DFT results

V$_6$W$_5$Mo (space group Immm, orthorhombic)
functional: DFT-r2SCAN
volume: 14 Å³ per atom

CoCuO3 (space group R-3), (11-20) surface, 9.7 Å film
functional: DFT-r2SCAN
net moment: 0.3 μB per atom

CsSiTe$_3$ (space group Cc, monoclinic), I$_{Te}$ center (site 2 of 6), 1 of 24 replaced
functional: DFT-PBEsol
remark: doubtful
theoretical widest gap near the Fermi level: 0.537 eV

HgGaTeI (space group P3m1, trigonal), 2D sheet, 3L
functional: HSE06+D3
mean distance to the nearest neighbour: 2.667 Å
height between the outermost atoms: 23.88 Å
mean spacing of the layers: 9.190 Å

Ta$_2$TiO$_6$ (space group P4$_2$/mnm, tetragonal)
functional: r2SCAN+rVV10
density of states within about 0.4 eV of the Fermi level: 0.401 states/eV per atom
spin polarisation near the Fermi level: 42.28 %
largest spin moment on one atom: 0.934 μB

RbCrSe2 (space group P-3m1), (11-20) surface, 5.7 Å film
functional: DFT-r2SCAN
surface energy: 0.5 J/m²

ScTe (space group P63/mmc), (11-20) surface, 6.1 Å film
functional: DFT-r2SCAN
work function: 3.3 eV

Fe$_3$Pt$_2$Pd (space group P2/m, monoclinic)
functional: DFT-r2SCAN
density of states within about 0.2 eV of the Fermi level: 0.566 states/eV per atom
spin polarisation near the Fermi level: -50.71 %
largest spin moment on one atom: 3.203 μB

MnB (space group Cmcm), (001) surface, 13.2 Å film
functional: DFT-r2SCAN
density of states within about 0.2 eV of the Fermi level: 0.346 states/eV per atom
spin polarisation near the Fermi level: 0.33 %
largest spin moment on one atom: 3.112 μB

HfTaSe$_4$ (space group P-3m1, trigonal), neutral Va$_{Ta}$ center, 36-site supercell
functional: r2SCAN+D3(BJ)
density of states within about 0.4 eV of the Fermi level: 0.334 states/eV per atom

Y$_4$CuSeS$_2$ (space group P2/m, monoclinic), Cl$_{Se}$ center, 1 of 4 replaced
functional: PET-OMat-S (machine-learned potential)
substitution energy: 0.6 eV

La$_3$Pt$_3$Ni (100) (space group Imm2, orthorhombic), d$_{slab}$ = 4.0 Å
functional: DFT-PBEsol
work function: 2.9 eV

SrBiO$_3$, (11-20)-oriented film, ca. 12 Å thick, in the ordered crystal's own setting
functional: MS-B86bl
electron affinity: 3.8 eV

ZrNb5N6 (space group R32), neutral O interstitial, 48-atom cell, from the pure elements
functional: mBEEF
remark: doubtful: it includes the strain energy of another functional's geometry
defect formation energy: 0.5 eV

Zr$_2$Sb (100) (space group I4/mmm, tetragonal), d$_{slab}$ = 4.1 Å
functional: DFT-HSE06
density of states within about 0.2 eV of the Fermi level: 0.982 states/eV per atom

B5As3Sb2 (space group C2), (100) surface, 7.8 Å film
functional: DFT (LDA)
remark: doubtful: it includes the strain energy of another functional's geometry
surface energy: 1.8 J/m²

Ruddlesden-Popper Ba$_2$ZrO$_4$, Hf$_{Ba}$ center, 1 of 10 replaced
functional: BLYP
remark: doubtful
net spin moment of the cell: 0.029 μB

ZrRuAl (space group P31m, trigonal), neutral Va$_{Zr}$ center, 27-atom supercell, referenced to the pure elements
functional: PET-OMat-S (machine-learned potential)
defect formation energy: 3.5 eV

Ca4TiN4 (space group P-1), P substituting for N (site 2 of 4), 1 in 16
functional: DFT-HSE06
lattice constant a: 6.003 Å
lattice constant b: 5.970 Å
lattice constant c: 9.348 Å
mean distance from the doped site to its nearest neighbour: 2.378 Å
change in volume per atom: 3.653 %

ZrNbRu$_2$ (space group P4/mmm, tetragonal), Mo$_{Zr}$ center, 1 of 8 replaced
functional: BEEF-vdW
remark: doubtful: it includes the strain energy of another functional's geometry
substitution energy: 1.2 eV

Sr$_2$Ni$_3$ (10-10) (space group P-3m1, trigonal), d$_{slab}$ = 10.5 Å
functional: PBEsol+DMFT
largest lasting moment of a d shell in the paramagnet: 0.324 μB
largest instantaneous moment of a d shell: 0.996 μB
mass enhancement of the quasiparticles: 1.776

TaCoNiSi$_3$ (11-20) (space group R3m, rhombohedral), d$_{slab}$ = 9.6 Å
functional: DFT-r2SCAN
theoretical band gap: 0.0 eV

Ru$_3$Co$_3$Cu$_2$ (space group Pmm2, orthorhombic)
functional: DFT-PBEsol
volume: 12 Å³ per atom

K$_2$SrPbGe$_2$O$_7$ (space group P3, trigonal)
functional: DFT-r2SCAN
remark: doubtful: the cell and its end members may not have kept one structure
energy of mixing from K2Pb2Ge2O7 and K2Sr2Ge2O7 in the P-3 structure: 2.770 meV/atom

ScIBr (space group P2$_1$/m, monoclinic), Se$_{Br}$ center, 1 of 8 replaced
functional: DFT (LDA)
remark: doubtful: it includes the strain energy of another functional's geometry
substitution energy: 0.1 eV

Y$_2$Ir$_3$Ga (10-10) (space group P6$_3$/mmc, hexagonal), d$_{slab}$ = 14.2 Å
functional: DFT (LDA)
remark: doubtful: it includes the strain energy of another functional's geometry
surface energy: 2.5 J/m²

Sc4AgGa2Al (space group R-3m), neutral Ag vacancy, 32-atom cell
functional: mBEEF
density of states within about 0.4 eV of the Fermi level: 0.676 states/eV per atom

Mg$_2$Zn$_3$S$_4$Te (11-20) (space group R3m, rhombohedral), d$_{slab}$ = 5.9 Å
functional: DFT-r2SCAN
theoretical band gap: 2.9 eV

La2ScPdO6 (space group C2/m), neutral H interstitial, 30-atom cell
functional: DFT-PBEsol
remark: doubtful: the average over energy may be far from the value at the Fermi level itself, and can even change the other way
density of states within about 0.4 eV of the Fermi level: 0.168 states/eV per atom

La$_3$Rh$_2$In$_2$Ga (space group Amm2, orthorhombic)
functional: DFT-HSE06
energy of formation: -0.8 eV per atom

geikielite (MgTiO3) (space group R-3), Cu substituting for Ti, 1 in 14
functional: r2SCAN+D3(BJ)-ATM
net spin moment of the cell: 1 μB
largest spin moment on one atom: 0.556 μB

OsAl2 (space group I4/mmm), (001) surface, 8.3 Å film
functional: DFT-PBEsol
surface energy: 2.2 J/m²